DFT results

bixbyite yttria, C interstitial defect (C_i)
functional: r²SCAN
remark: this charge state isn't settled
Bader charge of the C atom in charge state +4: 2.30 e
Bader charge of the C atom in charge state +2: 1.07 e
Bader charge of the C atom in charge state +1: 0.37 e
Bader charge of the C atom in charge state 0: -0.17 e
Bader charge of the C atom in charge state -1: -0.66 e
Bader charge of the C atom in charge state -2: -1.18 e

Al7InN8 in No. 8, C replacing In (CIn), alloy with an ordered atomic arrangement
functional: r²SCAN
Bader charge of the C atom in charge state +1: 0.99 e
Bader charge of the C atom in charge state 0: 0.83 e
Bader charge of the C atom in charge state -1: 0.16 e

clean GaN(10-10) under −3.0% biaxial strain, neutral C atom on N's site, 1.24 nm² surface cell
functional: r²SCAN+rVV10
Bader charge of the C atom (in the top atomic layer): -1.25 e
Bader charge of the C atom (in the second atomic layer): -1.58 e
Bader charge of the C atom (in the third atomic layer): -1.53 e
Bader charge of the C atom (in the fourth atomic layer): -1.59 e
Bader charge of the C atom (in the sixth atomic layer): -1.53 e

clean AlAs(110), neutral C atom on As's site, 1.36 nm² cell
functional: r²SCAN+rVV10
Bader charge of the C atom (in the top atomic layer): -2.30 e
Bader charge of the C atom (in the second atomic layer): -2.94 e
Bader charge of the C atom (in the third atomic layer): -2.92 e
Bader charge of the C atom (in the fourth atomic layer): -2.92 e
Bader charge of the C atom (in the sixth atomic layer): -2.92 e

Al7BN8 in No. 8, C replacing N (CN), ordered alloy, substitution at a 2a site surrounded by 1 boron and 3 aluminum atoms, on average 1.83 Å away
functional: r²SCAN
Bader charge of the C atom in charge state +3: -0.65 e
Bader charge of the C atom in charge state +2: -1.45 e
Bader charge of the C atom in charge state 0: -2.42 e
Bader charge of the C atom in charge state -1: -2.97 e

MgO in Fm-3m, interstitial C
functional: r²SCAN
remark: this charge state isn't settled
Bader charge of the C atom in charge state +4: 1.83 e
Bader charge of the C atom in charge state +1: 0.28 e
Bader charge of the C atom in charge state 0: -0.34 e
Bader charge of the C atom in charge state -1: -1.07 e
Bader charge of the C atom in charge state -2: -1.78 e

rhombohedral BTO in No. 160, C replacing Ba (CBa)
functional: r²SCAN
Bader charge of the C atom in charge state +2: 2.29 e
Bader charge of the C atom in charge state 0: 1.13 e

alpha-antimony(III) telluride, C interstitial defect (C_i)
functional: r²SCAN+rVV10
Bader charge of the C atom in charge state -2: -1.34 e

tantalum(V) nitride (Ta3N5) in No. 63, C replacing Ta (CTa), 8f position, CN = 6 (N), average neighbour distance 2.09 Å
functional: r²SCAN
Bader charge of the C atom in charge state +3: 1.23 e
Bader charge of the C atom in charge state -1: 1.39 e

an adatom of C on free-standing monolayer 1T-SnS2
functional: HSE
remark: the same atoms are lower as another defect; such sites, shapes and spins missed their lab check
Bader charge of the C atom in charge state -2: -0.80 e

monoclinic arsenic tritelluride, C replacing As (CAs), 4i lattice site, nearest-neighbour shell of 3 Te atoms, mean separation 2.67 Å
functional: r²SCAN+rVV10
Bader charge of the C atom in charge state +1: -1.00 e
Bader charge of the C atom in charge state 0: -0.99 e
Bader charge of the C atom in charge state -1: -1.06 e

HfZrO4 in P-1, interstitial C, an ordered alloy
functional: r²SCAN
Bader charge of the C atom in charge state +4: 2.27 e
Bader charge of the C atom in charge state +2: 1.18 e
Bader charge of the C atom in charge state +1: 0.59 e
Bader charge of the C atom in charge state 0: 0.05 e